| formula | symmetry | case | method | remark | result |
|---|---|---|---|---|---|
| (111)-oriented polar orthorhombic ZrO₂ (space group Pca2_1) between short-circuited (0001)-oriented ruthenium electrodes | - | 6 cation planes thick, hcp Ru strained to fit the film, abrupt single-domain model, polarization counted from cubic fluorite, with 1/2 N added for each outermost cation at its top interface, at the bottom electrode | PBEsol with a finer k-mesh on r2SCAN+rVV10 geometries | the same calculation in r2SCAN+rVV10 missed its lab check; includes any change in the interface's bonding | electron barrier with polarization pointing away from the electrode minus that with it pointing toward the electrode -0.17 eV |
| orthorhombic HfO₂ | Pca2₁ | Sc(Hf), overall spin moment 1 μB when the defect charge is 0, 0 μB when it is -1 | HISS | the same atoms are lower as another defect; such values missed their lab check | PL band width W(0 K) for electron capture by the 0 state 0.56 eV |
| clean Ta(110) | - | ordered monolayer of the thiol C12H23F3S (R-SH → RS* + ½ H2, R = 12,12,12-trifluorododecyl), 3.26 × 10¹⁴ molecules/cm², 1 per cell | r2SCAN+rVV10 on rev-vdW-DF2 geometries | not checked against measurements | reaction energy per molecule relative to the uncoated surface and gas-phase molecules (negative = favorable) -4.32 eV; WF of the uncoated surface 5.00 eV |
| amorphous multicomponent oxide with In, Ga and Zn cations in a mole ratio of 2:3:1 | - | O atom (bonded to 1 In and 2 Ga at 1.83 to 2.11 Å), no defects, quench #4 | r2SCAN meta-GGA | such values missed their lab check; a learned potential made the glass | nuclear quadrupole coupling constant C_Q of ¹⁷O 6.57 MHz; asymmetry parameter η of the electric field gradient tensor 0.23 |
| V adatom on Rh(110) | - | - | transition-state theory on PBEsol | the same calculation in r2SCAN+rVV10 missed its lab check on barriers; the adatom is metastable, as it's lower once it enters or rearranges the surface; functionals disagree on its spin | hop frequency per pathway in the second easiest direction at 25 °C 4e-12 s⁻¹; hop frequency per pathway in the second easiest direction at 100 °C 2.1e-07 s⁻¹; hop frequency per pathway in the second easiest direction at 250 °C 0.051 s⁻¹; hop frequency per pathway in the second easiest direction at 400 °C 50 s⁻¹ |
| monoclinic As₂Se₃ | P2₁/c | Au(As), 4e Wyckoff site, 3 Se neighbours, mean distance 2.43 Å | G₀W₀@r2SCAN + r2SCAN+rVV10 relaxation energies | spin-orbit coupling matters here, and is left out; less sure for a partly filled d or f shell; a lower state may be missing; not converged with the cell's size; not checked against measurements | E(0/-1) - E_VBM 0.85 eV |
| amorphous In-Ga oxide (In:Ga = 1:5) | - | O atom (bonded to 3 Ga at 1.85 to 1.87 Å), defect-free, quenched sample 5 | r2SCAN meta-GGA | such values missed their lab check; a learned potential made the glass | nuclear quadrupole coupling constant C_Q of ¹⁷O 5.98 MHz; asymmetry parameter η of the electric field gradient tensor 0.47 |
| •Ge≡Ge3 defect near the GeO₂/Ge(001) interface | - | 1.5 Å into the Ge from interface 2, total charge 0, reaction: Ge-H + HF → Ge-F + H2 | r2SCAN+rVV10 | one path at one site in one model; the reactants have a lower arrangement; not checked against measurements | Ea,fwd 1.69 eV; reaction energy 0.07 eV |
| a-Hf₀.₅Zr₀.₅O₂/a-SiO₂ stack | - | O atom (bonded to 2 Hf at 2.04 to 2.21 Å and 1 Zr at 2.06 Å; 5.1 Å from the defect's centre; 2.8 Å into the amorphous Hf0.5Zr0.5O2 from the interface) at an O vacancy (charge -2; 5.6 Å into the amorphous Hf0.5Zr0.5O2 from the interface) in a stack | PBEsol ΔSCF on HSE06 geometries | atoms' shifts narrowly missed their lab check; one small model of the interface; includes a wider rearrangement of the stack | O 1s binding energy shift with respect to the same atom without the defect -0.21 eV; O 1s binding-energy shift excluding final-state screening, vs. the same atom with no defect -0.19 eV; final-state contribution to the O 1s core-level shift relative to the same atom without the defect -0.02 eV |
| reaction Pt(CH3)2(CO)2(g) + 7/2 O2(g) → Pt(s) + 2 CO2(g) + 2 CO(g) + 3 H2O(g) | - | - | ωB97M(2) with measured sublimation enthalpies | the same calculation in ωB97M-V missed its lab check | enthalpy of reaction at 298 K -15.08 eV |
| additional beryllium atom in the amorphous Ti₃₅Al₁₅N₅₀ matrix | - | initially placed in the largest voids and relaxed, averaged over sites | RPBE on r2SCAN geometries | not checked against measurements; a learned potential made the glass; the glass settled further at some sites | solution energy relative to bulk Be 0.08 eV |
| gaseous Ir(Me-amd)2 | - | name: bis(N,N'-dimethylacetamidinato)iridium | G0W0@ωB97X-D3(BJ)//ωB97X-D3(BJ) | not checked against measurements | negative of the energy of occupied level 31 relative to vacuum, counted from the highest, degenerate levels grouped 26.2 eV; negative of the energy of occupied level 32 relative to vacuum, counted from the highest, degenerate levels grouped 28.8 eV |
| cubic Ga₇AlAs₈ | F-43m | Y(Al), ordered phase of the alloy | DD-RSH-CAM | - | only thermodynamically stable charge state 0.00 e |
| zinc-blende AlP | F-43m | interstitial K | r2SCAN with HSE06 band edges + a hydrogenic model with r2SCAN's band mass | a lower state may be missing | E(+1/0) - E_VBM 2.23 eV; E_CBM - E(+1/0) 0.05 eV |
| β-Si₃N₄(0001) with NH₂ at 6.0 × 10¹⁴ cm⁻² and NH at 6.0 × 10¹⁴ cm⁻² | - | reaction N-H* + TiCp(NMe2)3 → N-Ti(C5H5)(NMe2)2* + HNMe2 (first ligand exchange), simulation box cross-sectional area: 1.50 nm2 | r2SCAN+rVV10 | - | newly formed Ti–N bond distance in the final state 1.99 angstrom |
| freestanding rutile-type SnO₂ (P42/mnm) nanosheet with (110) faces and a thickness of 6 cation layers | - | 2×1 cell, bare, doped with 2 N for O and 1 O vacancy per 43 Å² cell, dopants in the middle layers | one-shot HSE06 on r2SCAN+rVV10 orbitals and geometries | not checked against measurements | nitrogen incorporation energy with uptake of NH₃ and release of H₂O 2.741 eV per N |
| tetragonal (P42/nmc) Hf0.5Zr0.5O2 with Al on 3.12% of the cation sites and H on 1.56% of the anion sites | - | stress-free, one quasi-random Zr16Hf15AlO63H cell | r2SCAN meta-GGA | not checked against measurements | min(apc, bpc, cpc) 5.068 angstrom; intermediate pseudo-cubic cell parameter 5.068 angstrom; largest pseudocubic lattice parameter 5.219 angstrom |
| amorphous Ga-Zn oxide (Ga:Zn = 1:1) | - | O atom (bonded to 2 Ga and 1 Zn; 3.56 Å from the defect) at an O vacancy (charge +2; the missing O was bonded to 4 Zn; nearest metals Zn at 2.3 Å, Zn at 2.5 Å, Zn at 2.7 Å, Zn at 2.7 Å and Ga at 3.3 Å) | r2SCAN meta-GGA | not checked against measurements; a learned potential made the glass; without the cell's charged background, about 0.2 eV higher per unit of positive charge; with the core hole its sign may differ | initial-state O 1s core-level shift (CLS) from the mean O binding energy in the defect-free film 0.48 eV; initial-state oxygen 1s core-electron binding energy minus that of the same atom without the defect -0.03 eV |
| wurtzite AlN | P63mc | Si on Al's site next to Zr on Al's site, charge +1, spin 1/2, about C1 symmetry, nucleus: Al with 4 N at 1.87 to 1.92 Å, 2.99 Å from the atom with the most spin | HSE06 hybrid DFT | - | quadrupole coupling constant CQ(²⁷Al) -3.91 MHz; ηQ 0.44; Voronoi atomic spin population ρ 0.013 electrons; site-projected net spin of s character (PAW sphere) 0.003 electrons; Nd↑ − Nd↓ in the atom's PAW sphere 0.004 electrons |
| bare Ge(100), with buckled dimers (p(2×2)) | - | surface Ge atom (bonded to 2 Ge, and to N of the adsorbate; 0.7 Å below the adsorbate-free surface's top heavy atom) beside reacted NH (inserted into a surface Ge-Ge bond), coverage 0.78 per nm² | r2SCAN ΔSCF on r2SCAN+rVV10 geometries | a 3p hole stands in for the 3d one; other products may be lower; less sure, as electrons probably drifted into a level that the hole pulls down | Ge 3d5/2 binding energy (referenced to the vacuum level of the adsorbate-free surface, calibrated to one measured line) 34.31 eV; EB(Ge 3d5/2) − EB(substrate Ge 3d5/2) 0.51 eV; final-state term of ΔEB(Ge 3d5/2) relative to the substrate peak -0.04 eV |
| the reaction Si3H8* → SiH3SiHSiH3* + H* on Si-terminated TaSi2(10-12) precovered with 15.7 F per nm² | - | 1.53 nm² cell | harmonic transition-state theory on rev-vdW-DF2 | this method missed its lab check on clean surfaces' barriers; the surface itself rearranges; the layer rearranges into a lower form than its reference; an adsorbed state may be short-lived; it may split as it lands; the layer has a lower arrangement that the search missed; counts from the reactant's rearranged layer; the top may be too high, as its layer is in a higher form than the reactant's; the search may have missed a lower arrangement of the layer; may include a further rebuilding of the surface | log10 of the forward rate constant in s⁻¹ at 200 °C -1.7; log10 of the forward rate constant in s⁻¹ at 300 °C 0.7; log10 of the forward rate constant in s⁻¹ at 400 °C 2.4 |
| amorphous In-Ga-Zn oxide (In:Ga:Zn = 4:1:1) | - | Zn atom (bonded to 4 O; 3.93 Å from the defect) at an O vacancy holding two H (charge 0; as two H on metals; the missing O was bonded to 3 In; nearest metals In at 2.1 Å, In at 2.2 Å, In at 2.2 Å, In at 3.0 Å and In at 3.4 Å) | LAK on r2SCAN geometries | such values missed their lab check; a learned potential made the glass | ⁶⁷Zn C_Q -18.3 MHz |
| tetragonal CuAl₂ | I4/mcm | free-standing (110) slab, 0.99 nm thick,, [001] transport at 300 K, 9-atomic-layer slab with two Al-terminated surfaces, each cleaved 1.35 Å above the underlying Al layer, top side carrying an ordered Cl adlayer of 4.9 × 10¹⁴ atoms/cm² | PBEsol on rescaled r2SCAN geometries | not checked against measurements | conductance per unit width in the ballistic limit 7.26 G₀/nm; ballistic conductance per unit cross-sectional area 0.568 ×10¹⁵ S/m²; ballistic conductance per area normalized to the bulk value 0.496; electrical conductivity normalized to the bulk value for the same constant relaxation time 0.289; ballistic conductance ratio G/G_clean (same crystallographic direction) 0.613 |
| V_OH defect (one H inside an O vacancy) in a-In-Ga-Sn-O with In:Ga:Sn = 4:1:1 | - | mean value over the sites | r2SCAN meta-GGA | a learned potential made the glass; not checked against measurements; in r2SCAN it would probably ionise first at some sites | lowest saddle-point energy relative to the metal-bound H state for a single hop to a hydroxyl, q = +1 1.02 eV; lowest elementary-step migration energy of metal-bound H to another metal, charge +1 1.80 eV |
| reaction Ni(acac)2* → Ni(acac)* + acac* on Ni/Si-terminated NiSi(111) precovered with 2.6 H per nm² | - | 1.54 nm² cell, acac: acetylacetonate | RPBE//rev-vdW-DF2 | the layer rearranges into a higher form than its reference, and a lower one may exist; the path may rise further; only an estimate, as no saddle converged; DFT didn't follow the whole path; the reactant is unbound in this method, so this means little | activation energy from the adsorbed reactant 0.82 eV |
| SiH₃N(CH₃)₂ adsorbate on Si-terminated CoSi₂(111) bearing 5.4 Co atoms nm⁻² | - | slab area 1.12 × 10⁻¹⁴ cm² per cell | rev-vdW-DF2 | this method missed its lab check on clean surfaces; an adsorbed state may be short-lived; it may split as it lands | ΔE_ads (negative for stable adsorption) -2.98 eV |
| hexagonal MoP | P-6m2 | Nb(Mo) | optB86b-vdW on r2SCAN geometries | not checked against measurements | heat of solution of niobium (references: bulk Nb and bulk Mo) -0.59 eV |
| clean InN(10-10) | - | reaction SiH4(g) → SiH3* + H* (dissociative adsorption; SiH3 goes to the In atom and H to the N atom) at two top atoms that face each other across a trough (bare In and bare N), 1.61 nm² cell | r2SCAN+rVV10 | this method missed its lab check on barriers; a lower path may exist | forward reaction barrier from the adsorbed state 0.46 eV; energy of the transition state above the separated reactants -0.01 eV; max(Ej − Ei) over all states i and later states j of the reaction path 0.46 eV |
| Si(001)-(2×1):H surface, apart from the reacting sites | - | reaction GeH3CH3(g) → GeH2CH3* + H* (dissociative adsorption) at neighbouring atoms of two dimers in one row (bare Si and bare Si), slab model with a 2.36 nm² lateral cell | RPBE//r2SCAN+rVV10 | not checked against measurements | adsorption energy prior to reaction, negative for binding 0.00 eV; reaction energy from separated reactants to product -2.09 eV |
| Ru(CH2CHCHCH2)(PhEt) adsorbed on Ru(10-15) precovered with 1.2 PhEt per nm² | - | 1.69 nm² cell, PhEt: ethylbenzene | rev-vdW-DF2 | this method missed its lab check on clean surfaces; an adsorbate's ring lies on the surface, and has nearly left its metal | ΔE_ads (negative for stable adsorption) -4.98 eV; change in adsorption energy relative to the clean surface (positive = weaker binding) -0.46 eV |
| amorphous In-Zn oxide (In:Zn = 1:5) | - | O atom (of those within 4 Å) whose 1s level changes most at an O vacancy (charge 0) | LAK ΔSCF on r2SCAN geometries | not checked against measurements; a learned potential made the glass; some sites may ionize in a larger cell; some sites include a lasting rearrangement of the glass | site-averaged O 1s CLS (24 sites, site BE minus mean O BE in the defect-free film) -0.04 eV; ΔBE(O 1s) relative to the O mean in the defect-free film (min of 24 sites) -0.65 eV; highest O 1s core-level shift among 24 sites, relative to the mean O 1s binding energy of the defect-free film 0.54 eV; 1-sigma scatter of the oxygen 1s core-electron binding energy shift (ΔCEBE) across 24 sites 0.34 eV; O 1s XPS binding energy shift from the oxygen average of the defect-free film, mean of the 9 sites coordinated to 1 In and 3 Zn -0.02 eV; O 1s core-level shift (CLS) averaged over the 8 sites with 4 Zn as bonded neighbours and referenced to the mean O binding energy in the defect-free film 0.10 eV |
| H₂SO₄-assisted Si(NHSiH₃)₂(OH)-NHSiH₃ + H2O reaction (aqueous Si–N cleavage, silicon nitride cluster model) | - | 3 additional explicit water molecules, 1 M preassociated etchant, associative pathway | LC-ωPBE-D3(BJ)/SMD//B3LYP-D4 | this method missed its lab check | G(INT3, adduct) − G(separated reactants) at 25 °C -8.5 kJ/mol |